Computed values

Crystal, System, Functional, Remark, "Energy of the transition state less that on the clean surface, both relative to the gas [eV]"
reaction Ru(CH2CHCH2)2(cod)* → Ru(cyclo[CCH2CH2CHCHCH2CH2CH])(CH2CHCH2)2* + H* on Ru(0001) precovered with 7.5 NH per nm², "1.59 nm² cell, cod: 1,5-cyclooctadiene", rev-vdW-DF2, this method missed its lab check on clean surfaces' barriers; the layer has a lower arrangement that the search missed; it binds differently on the clean surface, 1.23